r2SCAN+rVV10 with HSE06 band edges gives monolayer MoS2 on V(110) (remark: the sheet didn't stay whole; this method failed a lab check: a barrier's change between two contacts, against spectra) a ΦBn of 0.902 eV and a ΦBp of 1.175 eV.

r2SCAN+rVV10 predicts that the hexagonal gadolinium indate (11-20)/orthorhombic lanthanum yttrium oxide (110) interface has a work of separation of 1.27 J/m^2, a minimum atom–atom distance between film and substrate of 2.17 Å and an interfacial dipole of 1.68 eV.

r2SCAN+rVV10 with HSE06 band edges gives monolayer In2Se3-oct stacked on monolayer hafnium trisulfide a band offset CBM(In2Se3-oct) − CBM(HfS3) of -0.737 eV.

r2SCAN+rVV10 predicts that Bi2Te3 on SnS (remark: unreliable, as it has next to no gap) has an interlayer binding energy per unit area of 17.87 meV/Å², an interface spacing of 3.396 Å and an interfacial dipole of 0.114 eV.

r2SCAN with hybrid band edges predicts that the Ti0.8Y0.2O1.9/gallium nitride heterojunction (remark: a learned potential made the glass) has a band offset VBM(GaN) − VBM(Ti0.8Y0.2O1.9) of 0.901 eV.

r2SCAN+rVV10 predicts that the rhombohedral indium fluoride (01-12)/cubic cobalt chromite (111) interface has a work of separation of 1.27 J/m^2, a minimum atom–atom distance between film and substrate of 1.98 Å and an interfacial dipole of -0.08 eV.

r2SCAN gives Cu3Se2/silicon(111) a specific interface energy γi of 0.27 J/m^2.

r2SCAN+rVV10 with HSE06 band edges gives monolayer tungsten disulfide stacked on monolayer SnSb2Te4 (remark: this method failed a lab check: barrier for holes) a band offset VBM(SnSb2Te4) − VBM(WS2) of 0.810 eV.